Calculated properties

Calculations on Al3BN3P in P3m1 (on the lattice of Ga3BN3P) with HSE06 yield a theoretical energy gap of 2.03 eV.
Calculations on TaHfScO6 in P42nm with MACE-MPA-0+D3(BJ) (machine-learned potential) yield a bulk modulus of 209 GPa.
Calculations on Zn2BeSe3 in P3m1 (under 1 GPa) with HISS yield a theoretical minimum direct band gap of 3.572 eV.
With r2SCAN, we obtain for In4GaP3Sb2 in R3m (at 2 GPa) a lowest optical phonon frequency at Γ (imaginary shown as negative) of 27.76 1/cm.
With HSE06, we obtain for MgRb2I3Cl in Immm a theoretical energy gap of 4.19 eV.
With PBEsol, we obtain for GaAuMg in F-43m (remark: without LO-TO splitting) a highest-frequency Γ mode without LO–TO splitting of 240 1/cm.
Calculations on Pt5Rh in Cmmm (biaxial ε∥ = -1.5%, (010) plane) with PBEsol yield a D(E) averaged from about 0.2 eV below to about 0.2 eV above EF of 1.787 states/eV per atom, a strain energy of 7.314 meV/atom and an average in-plane normal stress (+ tensile, − compressive) of -5.501 GPa.
With PET-MAD-S 1.6 (machine-learned potential), we obtain for Ru3HfSc2Si3 in Amm2 a volume per atom of 15.4 Å^3/atom.